PBEsol predicts that V₂WRu₃Si₃ [Amm2] has a volume of 13.5 Å³ per atom.
HSE06 predicts that Nb₆FeSb₂ [P-62m] has a lowest optical phonon at the zone centre (negative if imaginary) of 65.12 cm⁻¹.
MACE-MPA-0 (machine-learned potential) predicts that CoAgNi4Al8 [P2/m] (remark: without LO-TO splitting) has a highest zone-center phonon of 360 cm⁻¹.
HSE06 gives BaSiTe₃ [C2/m] a formation energy of -0.86 eV per atom.